According to r²SCAN+D3(BJ), BiSb3STe2Se3 in Cm (remark: doubtful: it includes the strain energy of another functional's geometry) has a ΔE_mix vs. Cm BiSb3STe5 and Cm BiSb3SSe5 of 21.34 meV per atom.